Ba$_3$Al$_2$Zn (No. 123) / DFT-PBEsol / lowest ω$_{opt}$(Γ) (< 0 if imaginary): 54.52 cm⁻¹